First-principles data

* interstitial O in amorphous In-Zn oxide (In:Zn = 1:3): HISS (remark: a learned potential made the glass; not checked against measurements; it may sooner change its charge at some sites; a lower hop is often missed) standard deviation over sites of the lowest single-hop barrier (charge -2, the spare oxide ion moves on) 0.38 eV
* interstitial H in amorphous Al-Sn-Zn oxide (Al:Sn:Zn = 1:2:4): DFT-HSE06 (remark: a learned potential made the glass; not checked against measurements; a larger cell would probably lower r2SCAN's barrier at some sites) standard deviation over sites of the lowest single-hop barrier, charge -1, from H on metal to a hydroxyl 0.37 eV
* interstitial O in amorphous InGaZnO4: DFT-HSE06 (remark: a learned potential made the glass; not checked against measurements; it may sooner change its charge at most sites; a lower hop is often missed) standard deviation over sites of the lowest single-hop barrier (charge 0, the O-O bond passes to another pair of O) 0.19 eV
* F_i defect in amorphous In-Ga-Zn oxide, cation ratio In:Ga:Zn = 1:2:1: HISS (remark: a learned potential made the glass; not checked against measurements; a lower hop is often missed; one hop doesn't show how mobile it is) site-to-site standard deviation of the lowest single-hop migration barrier of F in charge state -1 0.39 eV